Simulation summary

MFM capacitor at V = 0 (film: Pca21 Hf₀.₅Zr₀.₅O₂ (001), both electrodes: RuO₂ (100) with O termination), 8 cation planes thick, ordered alloy, rutile RuO2 strained to fit the film, abrupt single-domain model, polarization counted from cubic fluorite, with 1 O added for each outermost cation at its top interface, polarized away from the top interface, planes counted from the interface that the polarization points away from; r2SCAN+rVV10 (remark: not checked against measurements); out-of-plane polar cation-anion offset in cation plane 1: -0.10 Å; out-of-plane polar cation-anion offset in cation plane 2: 0.17 Å; out-of-plane polar cation-anion offset in cation plane 3: 0.19 Å; out-of-plane polar cation-anion offset in cation plane 4: 0.19 Å; out-of-plane polar cation-anion offset in cation plane 5: 0.19 Å; out-of-plane polar cation-anion offset in cation plane 6: 0.19 Å